Calculated properties

CdCl2, sheet, +3% uniaxial strain in its plane, at right angles to a shortest lattice vector by PBEsol => theoretical Eg^dir 3.913 eV
TaVO5 (Pm), at 4.5 GPa by optB88-vdW => theoretical E_gap 0.76 eV
NbSiC₂ (R3m, #160) by PBE => DOS within ~0.2 eV of EF 0.463 states/eV per atom, mean Fermi velocity ⟨vF⟩ 3.358 10⁵ m/s
NaAlGa (P4/nmm, #129) by SevenNet-l3i5 (machine-learned potential) => volume per atom 22.2 A^3/atom